First-principles data

DFT-r2SCAN run on LaIrGe (lanthanum iridium germanide) in P6̄m2 finished: ΔHf = -0.87 eV/atom
DFT-PBEsol run on CsP₂ (cesium phosphide) in P2₁/m finished: ΔHf = -0.39 eV/atom
DFT-r2SCAN run on Gd₃Co₇Ni₂B₆ (gadolinium cobalt nickel boride) in Cmmm finished: ΔHf = -0.39 eV/atom
DFT-r2SCAN run on CsAuCd4As2 in R-3m finished: ΔHf = -0.35 eV/atom
rev-vdW-DF2 run on Rb₂PtBr₄ (rubidium platinum bromide) in P4/mmm finished: ΔHf = -1.14 eV/atom
r2SCAN+rVV10 run on RbHTe in Pmc2₁ finished: ΔHf = -0.65 eV/atom
r2SCAN+rVV10 run on Ti₃PdN (titanium palladium nitride) in I4/mcm finished: ΔHf = -1.15 eV/atom
r2SCAN+rVV10 run on RbAuCl₂ (rubidium gold chloride) in I4̄2m finished: ΔHf = -1.32 eV/atom
DFT-PBEsol run on Co₂Os₃Ir₄C (cobalt osmium iridium carbide) in P3̄m1 finished: ΔHf = 0.09 eV/atom
DFT-PBE run on Os2AlSi in Fm-3m finished: ΔHf = -0.37 eV/atom
DFT-r2SCAN run on NaLaS₂ (sodium lanthanum sulfide) in R3̄m finished: ΔHf = -2.13 eV/atom
DFT-r2SCAN run on intermetallic Ca₂YPt in Cmcm finished: ΔHf = -0.62 eV/atom